DFT results

[HISS] TiTaW6 (space group P4/mmm), V substituting for Ta, 1 in 4: D(E) averaged from about 0.4 eV below to about 0.4 eV above EF = 0.513 states/eV per atom
[PET-OMat-S (machine-learned potential)] Ba2SrCa (space group F-43m), Zr substituting for Ca, 1 in 8: substitution energy E_sub = 2.25 eV
[HSE06] YbFe2Ge2 (space group I4/mmm), (100) surface, 7.7 Å film: D(E) averaged from about 0.2 eV below to about 0.2 eV above EF = 0.287 states/eV per atom, spin polarization ratio near the Fermi energy = 16.62 %
[HSE06] Pd₇Ag₅ (space group Pmm2), neutral V_{Pd} (site 3 of 5), periodic cell with 36 atoms: D(E) averaged from about 0.4 eV below to about 0.4 eV above EF = 0.496 states/eV per atom
[HSE06] Ca₅Ge₃O₁₁ (space group P-1), Sn_{Ge} (site 2 of 3), on 1 of 6 sublattice sites: calculated largest Eg near the Fermi energy = 4.844 eV, calculated occupied-unoccupied gap = 4.844 eV
[PBEsol] CoNi₂Cu(11-20) (space group R-3m), slab thickness = 3.7 Å: D(E) averaged from about 0.2 eV below to about 0.2 eV above EF = 1.364 states/eV per atom, spin polarization ratio near the Fermi energy = -75.13 %, largest on-site spin moment = 1.952 μB
[vdW-DF3-opt1] CaPd₂Ag₄ (space group I4/mmm): D(E) averaged from about 0.4 eV below to about 0.4 eV above EF = 0.343 states/eV per atom
[SevenNet-0 (machine-learned potential)] TiNbAl₂ (space group P4/mmm), neutral V_{Nb}, relative to the pure elements, supercell of 32 atoms: formation enthalpy = 1.58 eV
[r²SCAN] Na₂HOBr (space group P2₁/m), neutral V_{Br}, periodic cell with 30 atoms: total spin moment ms of the cell = 0.963 μB, largest on-site spin moment = 0.018 μB
[PBEsol] BaCu₂Si (space group Pmmn), neutral Cuᵢ, periodic cell with 32 atoms: D(E) averaged from about 0.4 eV below to about 0.4 eV above EF = 0.455 states/eV per atom
[LDA] Pt₂Au, thin film exposing the (0001) face, thickness ≈ 14 Å, indexed as {111} in the underlying cubic cell, Ni substituted for the outermost Pt: magnetization M = 0.00 μ_B/atom
[vdW-DF2] Hf₂Zr₂C₃O (space group R-3m): D(E) averaged from about 0.4 eV below to about 0.4 eV above EF = 0.297 states/eV per atom
[revTPSS] dolomite-type BaB₂SnO₆, substitutional vanadium impurity at the Sn site, on 1 of 4 sublattice sites (remark: doubtful: it includes the strain energy of another functional's geometry): substitution energy E_sub = -1.07 eV
[HSE06] NaLiTi2Ir2Sn2 (space group P-4m2): calculated E_gap = 1.78 eV
[r2SCANh] wurtzstannite Cu₂ZnSiSe₄: calculated largest Eg near the Fermi energy = 1.641 eV, calculated occupied-unoccupied gap = 1.641 eV [experiment: band gap = 2.2 eV (wurtz-stannite, 300 K, indirect)]
[HSE06] Co₂Pd₃Ni₃ (space group Cm), neutral V_{Pd} (next to 2 Co, 6 Ni and 4 Pd), relative to the pure elements, supercell of 24 atoms (remark: doubtful: it includes the strain energy of another functional's geometry): formation enthalpy = 1.55 eV